DFT results

r²SCAN run on Y-Pd-Zn compound Y4Pd2Zn5 (space group P2/m) finished: volume = 21.1 Å^3/atom
r²SCAN run on La2YGa4 (space group Immm) finished: volume = 25.1 Å^3/atom
r²SCAN run on K2MnH5 (potassium manganese hydride) (space group P4/mmm) finished: volume = 16.1 Å^3/atom
r2SCAN+rVV10 run on C13H19F2NO5 (space group P-1) finished: volume = 8.9 Å^3/atom